Calculated properties

We ran PET-OMAD-S (machine-learned potential) on ZrZnAl2 in P4/mmm and found that its formation energy from the elements is -0.48 eV per atom.
When Cs2Mn4Se3S in Amm2 is calculated with PBEsol (remark: not the ground state), the softest optical mode frequency at q = 0 (negative if unstable) is 60.06 cm⁻¹.
When Ta2VFe2Co in C2/m is calculated with PET-OMat-S (machine-learned potential), the atomic volume is 13.3 Å^3/atom.
When Hf3ZrGe4Sb4 in I4mm (2 GPa) is calculated with r2SCAN+SOC, the density of states within about 0.4 eV of the Fermi energy is 0.322 states/eV per atom.
When ordered In0.75Ga0.25Te in R3m is calculated with rev-vdW-DF2 (remark: doubtful: the gap is so narrow that the bands may be crossed or inverted), the computed VBM–CBM gap is 0.12 eV.
We ran PBEsol on aluminum thiophosphate (AlPS4) in I-4 and found that its Debye temperature ΘD from the average sound velocity is 310.6 K.
When Ta4Mo in R-3m is calculated with HSE06, the elastic stiffness c33 is 357.7 GPa, the elastic stiffness c44 is 84.45 GPa, the VRH Poisson's ratio is 0.339, the aggregate compressional wave velocity VP is 4.553 km/s, the polycrystalline shear wave velocity is 2.250 km/s and the Debye temperature ΘD from the average sound velocity is 289.8 K.
We ran HSEsol on A15 Mo3Ir (remark: without LO-TO splitting) and found that its maximum zone-center phonon frequency (no LO-TO splitting) is 226 cm⁻¹.
We ran LDA on Mg2PdAg in Fm-3m and found that its computed VBM–CBM gap is 0.00 eV.
We ran TASK on BaSrAg2As2 in P-3m1 and found that its computed lowest direct band-gap energy E_dir is 0.730 eV.
We ran PBEsol+D3 on CuGaSTe in I212121 and found that its me* is 0.08 m_0.
We ran PBEsol on WMn2 in Fd-3m and found that its atomic volume is 12.0 Å^3/atom.